monoclinic HfO2, interstitial F next to a S-for-O substitution, charge 0, spin 1/2, on the O site with 3 Hf at a mean 2.08 Å, about C1 symmetry, nucleus: Hf with 6 O at 2.12 to 2.31 Å, 1 F at 2.24 Å and 1 S at 2.45 Å, 2.45 Å from the atom with the most spin
functional: DD-PBE0 on HSE06 geometries
remark: this charge is never the stable one
net spin on the atom (in its Voronoi cell): 0.015 electrons